First-principles data

Within RPBE//rev-vdW-DF2, WI2(ads) → WI(ads) + I(ads) on the W(110) surface (remark: this method puts whole depositions too far uphill; a bond is so stretched that an adsorbate may be little more than its pieces; a pose with a barely broken bond is lower) is found to have a reaction energy (each species adsorbed separately) of -0.20 eV.
The etch step (*Si)3SiF + Cl(g) → (*Si)2SiClF + *Si• (Cl• breaking the Si-Si back bond) on Si(111) with one F on each top Si atom (1.15 nm^2 surface supercell) was studied in r2SCAN+rVV10 (remark: not checked against measurements; without the halogen atom's spin-orbit coupling), where its reaction energy (from the separated reactants to the product) equals -1.60 eV and its reaction energy (from the separated reactants to the product, at the best site found) equals -1.71 eV.
the elementary step CH2CHCHC* + * → CHCHCHC* + H* on Mo3Si(110) with Si termination was studied in RPBE//rev-vdW-DF2 (remark: not checked against measurements), where its reaction energy (each species adsorbed separately) equals 0.43 eV.
Within optB88-vdW//r2SCAN+rVV10, the reaction [C6H6N]* + Hf(NMe2)4 → NMe2* + [C6H6N]Hf(NMe2)3 (Hf(NMe2)4 = tetrakis(dimethylamido)hafnium) at a full inhibitor layer of aniline (bound by aniline + OH* → C6H6N* + H2O; 2.7 per nm²) on amorphous MoO3 with 4.1 OH/nm² (model of the native oxide on Mo) (simulation cell cross-section 1.46 nm²) (remark: not checked against measurements; one patch of a glass that a learned potential made) is found to have a reaction energy (from the separated reactants to the separated products) of 0.40 eV.
Within RPBE//r2SCAN+rVV10, the etch step *MoO2F + *F → MoO2F2(g) (the Mo is an adatom, and takes F from the terrace) on Mo(110) + 0.9 F nm⁻² (terrace) (1.12 nm^2 surface supercell) (remark: not checked against measurements) is found to have a reaction energy (to the separated products) of 2.59 eV, a reaction energy (to the adsorbed products, before desorption) of 0.49 eV, a desorption energy of the gaseous product of 2.10 eV, a reaction energy (to the adsorbed product in its lowest form found) of 0.09 eV and a desorption energy of the gaseous product (from its lowest adsorbed form found) of 2.50 eV.
The reaction O-H* + HfCpCl3 → O-HfCl3* + CpH (HfCpCl3 = trichloro(cyclopentadienyl)hafnium) on SiOCH, modeled as methylated amorphous SiO2 with 2.8 Si-CH3 and 1.4 OH per nm² (simulation cell cross-section 1.45 nm²) was studied in optB88-vdW//r2SCAN+rVV10 (remark: not checked against measurements; one patch of a glass that a learned potential made; the slab may have a lower form), where its reaction energy (from the separated reactants to the adsorbed products) equals -1.08 eV, its reaction energy (from the separated reactants to the separated products) equals -0.33 eV, its reaction energy (from the separated reactants to the separated products, with the surface annealed) equals -0.46 eV and its desorption energy of the gaseous product equals 0.75 eV.
Within optB88-vdW//rev-vdW-DF2, dissociation of adsorbed O2 into 2 adsorbed O atoms on Ir(111) at an O precoverage of 5.8 nm⁻² (cell cross-section 1.03 nm^2) (remark: not checked against measurements) is found to have a reaction energy (each species adsorbed separately) of -1.79 eV.
Within r2SCAN+rVV10//rev-vdW-DF2, Co(PF3)* → Co* + PF3* on the Al/Co-terminated (110) surface of CoAl (remark: this method puts whole depositions too far uphill; the energy of spin polarization is rev-vdW-DF2's; the program warned about an electronic state; the slab's lower magnetic state isn't used) is found to have a reaction energy (each species adsorbed separately) of -0.65 eV.
The etch step (*Ge)GeF3 + H2O(g) → *GeH + GeF3(OH)(g) (H2O breaking the last Ge-Ge back bond; once the site has reacted with 2 HF) on Ge(100)-(2×1), with one H on each dimer atom (1.28 nm² cell) was studied in r2SCAN+rVV10 (remark: not checked against measurements; may include the relief of strain in an etched pit), where its reaction energy (from the separated reactants to the separated products) equals 0.62 eV, its reaction energy (from the separated reactants to the adsorbed products, before desorption) equals 0.14 eV and its desorption energy of the gaseous product equals 0.48 eV.
Within optB88-vdW//rev-vdW-DF2, Al–ligand bond cleavage in Al(CH3CH(CH2)CH3)2* yielding Al(CH3CH(CH2)CH3)* and CH3CH(CH2)CH3* on the Al/Sc-terminated Al3Sc(111) slab (remark: this method puts whole depositions too far uphill) is found to have a reaction energy (each species adsorbed separately) of 0.16 eV.
Within ωB97M-V//r2SCAN+rVV10, the reaction C6H11O* + H2 → C6H12O + H* at a full inhibitor layer of 3-hexyne (bound by hexyne + H* → C6H11*; 2.5 per nm²) on amorphous HfO2 with 6.7 OH/nm² (simulation cell cross-section 1.19 nm²) (remark: r2SCAN+rVV10 missed its lab check on layers' densities and losses; one patch of a glass that a learned potential made; the reference surface relaxed to a lower form) is found to have a reaction energy (from the separated reactants to the adsorbed products) of 1.11 eV, a reaction energy (from the separated reactants to the separated products) of 2.22 eV and a desorption energy of the gaseous product of 1.11 eV.
Within optB88-vdW//rev-vdW-DF2, the reaction RuCp(CO)* → Ru(CO)* + (Cp)* on Ru(10-15) (remark: this method puts whole depositions too far uphill) is found to have a reaction energy (each species adsorbed separately) of 0.21 eV.
Within optB88-vdW//rev-vdW-DF2, the reaction SiFCH3* → SiCH3* + F* on Co/Si-terminated CoSi(100) (remark: not checked against measurements) is found to have a reaction energy (each species adsorbed separately) of 0.36 eV.
Within HSE06-D3(BJ)//r2SCAN+rVV10, the reaction Zr(NMe2)4 → Zr(NMe2)3* + NMe2* (with further changes of bonds; Zr(NMe2)4 = tetrakis(dimethylamido)zirconium) on Cu2O(100) model of the Cu native oxide, with 5.6 bridging OH sites per nm² (simulation cell cross-section 1.43 nm²) (remark: not checked against measurements; other bonds change too) is found to have a reaction energy (from the separated reactants to the adsorbed products, with the surface annealed) of -1.87 eV.
the elementary step Ta(N(CH3)2)(NH2)* → Ta(NH2)* + N(CH3)2* over ε-TaN(10-11) with N termination was studied in optB88-vdW//rev-vdW-DF2 (remark: this method puts whole depositions too far uphill), where its reaction energy (each species adsorbed separately) equals 0.18 eV.
the reaction C2H4* → 2 CH2* on Al-terminated γ-TiAl(110) was studied in optB88-vdW//rev-vdW-DF2 (remark: not checked against measurements), where its reaction energy (each species adsorbed separately) equals -1.07 eV.
Within RPBE//r2SCAN+rVV10, the reaction SiH2CH3* + H* → SiH2* + CH4(g) (elimination from an adsorbed fragment; the group's CH3 leaves with the other site's H) at the two atoms of one dimer (Ge-SiH2CH3 and Ge-H) on otherwise H-terminated Si(001)-(2×1) (periodic surface cell, 2.36 nm²) (remark: not checked against measurements) is found to have a reaction energy (to the separated products, at the best site found) of 0.65 eV.
Within r2SCAN+rVV10//rev-vdW-DF2, the conversion of surface-bound AlH(N(CH3)3) to surface-bound Al(N(CH3)3) plus one H adatom on the aluminum/iridium-terminated (110) face of IrAl (remark: this method puts whole depositions too far uphill; a bond is so stretched that an adsorbate may be little more than its pieces) is found to have a reaction energy (each species adsorbed separately) of -0.31 eV.
Within optB88-vdW//rev-vdW-DF2, the elementary step CH3C(CH)OH* → CH3C(CH)O* + H* on the Si-terminated (011) surface of MnP-type RhSi (axes b < a < c) (remark: not checked against measurements) is found to have a reaction energy (each species adsorbed separately) of -0.84 eV.
Within r2SCAN+rVV10//rev-vdW-DF2, dissociation of adsorbed Ni(CH3NC(CH3)NCH2) into adsorbed Ni and adsorbed CH3NC(CH3)NCH2 on Ni/Si-terminated NiSi(111) (remark: this method puts whole depositions too far uphill) is found to have a reaction energy (each species adsorbed separately) of 0.24 eV.
CH3CHOH(ads) → CH3CHO(ads) + H(ads) on the Rh(111) surface was studied in r2SCAN+rVV10//rev-vdW-DF2 (remark: not checked against measurements; the slab's lower magnetic state isn't used), where its reaction energy (each species adsorbed separately) equals -0.34 eV.
CO_ad → Cad + O_ad on N/Ti-terminated TiN(100) was studied in rev-vdW-DF2 (remark: not checked against measurements), where its reaction energy (each species adsorbed separately) equals 0.68 eV.
the elementary step AlH(CH3)2Br* + * → Al(CH3)2Br* + H* on Al3Ti(110) with Al termination was studied in optB88-vdW//rev-vdW-DF2 (remark: this method puts whole depositions too far uphill; an adsorbate has partly split), where its reaction energy (each species adsorbed separately) equals 0.12 eV.
Within RPBE//rev-vdW-DF2, the reaction Ru(dmbd)* → Ru(CH3C(CH2)C(CH2)CH2)* + H* on Al-terminated RuAl(100) (dmbd: 2,3-dimethylbutadiene) (remark: this method puts whole depositions too far uphill) is found to have a reaction energy (each species adsorbed separately) of 0.51 eV.